Computed values

ordered In₀.₄Ga₀.₆P (space group Imm2) was studied in DFT (PBEsol), where its hole mass (harmonic mean over directions) equals 0.199 m_e, its shear modulus (Hill average) equals 42.84 GPa, its Young's modulus (Hill average) equals 108.2 GPa, its Poisson's ratio (Hill average) equals 0.263 and its Vickers hardness (empirical estimate) equals 6.469 GPa.